Computed values

DFT (PBE) gives Zr<sub>2</sub>CrSi<sub>6</sub> (C222) (-3.6% biaxial strain in the (100) plane) a longest Zr bond length in the first coordination shell of 3.228 Å and a strain perpendicular to the (100) plane of 1.888 %.

r2SCAN meta-GGA gives ZrHf<sub>7</sub>Si<sub>8</sub> (Pmmm) (at 8 GPa) a longest Zr bond length in the first coordination shell of 2.979 Å and a volumetric strain of -6.633 %.

r2SCAN meta-GGA predicts that ZrTi3S8 (C222) (-0.5% biaxial strain in the (001) plane) has a longest Zr bond length in the first coordination shell of 2.521 Å and a strain perpendicular to the (001) plane of 0.368 %.

r2SCAN meta-GGA predicts that PbZrO<sub>3</sub> (Amm2) (-0.8% biaxial strain in the (010) plane) has a longest Zr bond length in the first coordination shell of 2.215 Å and a strain perpendicular to the (010) plane of 0.617 %.